When a neutral Sn vacancy in CsRbSn2O3 (space group R-3m) (28-atom cell, from the pure elements) is calculated with r2SCAN+D3(BJ), the E_f is 4.71 eV.
When a neutral Ga-on-Mo antisite in Ga6HfMo (space group P4/mmm) (32-site supercell) is calculated with HSE06, the average DOS within approximately ±0.4 eV of the Fermi level is 0.236 states/eV per atom.
When the (010) surface of Pd5Zn6 (space group C2/m) (12.8 Å film) is calculated with HISS, the work function is 4.47 eV.
When HfSb2 (space group P4/nmm) is calculated with r²SCAN, the lattice parameter a is 4.131 Å, the c-axis length is 8.520 Å, the theoretical density is 9.640 g/cm^3, the ⟨d_NN⟩ is 2.980 Å and the avg. distance from Sb to its 5 NNs is 3.010 Å.
We ran mBJ on Bi2Ca2SSr2 (space group Fmmm) and found that its theoretical band gap is 1.25 eV.
When the (11-20) surface of AlAuS2 (space group R-3m) (thickness t = 12.3 Å) is calculated with optB88-vdW, the CBM depth below vacuum is 4.27 eV.
We ran r²SCAN on the neutral In vacancy in Cu2InIrSc4 (space group R-3m) (32-site supercell) and found that its average DOS within approximately ±0.4 eV of the Fermi level is 0.621 states/eV per atom.
When Fe9Se8 (space group Fm-3m) is calculated with SevenNet-l3i5 (machine-learned potential), the volume per atom is 18.4 Å³ per atom.
When Pd5Si (space group Cmcm) is calculated with PBEsol, the average DOS within approximately ±0.4 eV of the Fermi level is 0.708 states/eV per atom.
We ran r2SCAN+SOC on the (11-20) surface of C4MoTi2V (space group R3m) (thickness t = 4.5 Å) and found that its average DOS within approximately ±0.2 eV of the Fermi level is 0.447 states/eV per atom.
We ran HSEsol on In substituting for Al (4-fold site) in Ca2Al2O5 (space group Fmmm) (1 in 8) and found that its theoretical largest spacing between adjacent energy levels near the Fermi level is 4.131 eV and its theoretical HOMO-LUMO gap is 4.131 eV.
We ran r2SCAN+rVV10 on a neutral Ta-on-Ti antisite in TiTaIr2Co4 (space group Pmm2) (32-atom cell, from the pure elements) and found that its E_f is 0.21 eV.
When a Pb substitutional on Bi in a sheet of Bi2F8Ni (on 1 of 6 sublattice sites) is calculated with r2SCAN+rVV10 (remark: not the ground state), the net spin magnetisation per cell is 7 μB and the largest single-site spin moment (m_max) is 1.804 μB.
When W substituting for Ta in K3HfTa2O9 (space group P-3m1) (1 in 6) is calculated with PBEsol, the average DOS within approximately ±0.4 eV of the Fermi level is 0.361 states/eV per atom.
We ran HSE06 on a nanosheet of SSb4Te5 and found that its ionization potential (IP) is 5.16 eV.
When BrCa3ClIP (space group Pmmm) is calculated with PET-OMAD-S (machine-learned potential), the Θ_D (elastic) is 295.4 K.
We ran HSE06 on CrCuO3SSr2 (space group P4/nmm) and found that its largest single-site spin moment (m_max) is 2.483 μB.
When Ti3Fe8Pt (space group P3m1) is calculated with r²SCAN (remark: doubtful), the average DOS within approximately ±0.4 eV of the Fermi level is 0.745 states/eV per atom, the electron spin polarization in an energy window around E_F is -35.57 % and the largest single-site spin moment (m_max) is 2.657 μB.
We ran vdW-DF-C09 on the neutral Al vacancy (site 1 of 9) in Al9NiPt5 (space group P3m1) (45-atom supercell, referenced to the pure elements) (remark: doubtful: it includes the strain energy of another functional's geometry) and found that its E_f is 2.49 eV.
When an I substitutional on Te (site 1 of 2) in As2Sc6SeTe3 (space group P-1) (on 1 of 9 sublattice sites) is calculated with BEEF-vdW, the average DOS within approximately ±0.4 eV of the Fermi level is 0.554 states/eV per atom.
When Si substituting for P in Ag3PSe4 (space group P-43n) (1 in 4) is calculated with r²SCAN, the lattice parameter a is 7.246 Å, the average nearest-neighbor distance at the 4-coordinate dopant site is 2.272 Å and the relative change in volume per atom is -0.522 %.
When Co3FeNi2 (space group P3m1) is calculated with HSE06, the net spin moment is 1.73 μB/atom.
When FO4Rb3 (space group I4/mmm) is calculated with PBEsol, the stiffness matrix element C33 is 48.10 GPa, the stiffness matrix element C44 is 5.15 GPa, the Hill-averaged Poisson ratio is 0.311, the polycrystalline longitudinal elastic wave velocity v_l is 3.252 km s⁻¹, the S-wave velocity of the polycrystalline material is 1.702 km s⁻¹ and the Θ_D (elastic) is 209.4 K.
When the (110) surface of ScZrInGa (space group P4mm) (8.7 Å film) is calculated with WC (remark: doubtful: it includes the strain energy of another functional's geometry), the surface formation energy is 1.33 J/m².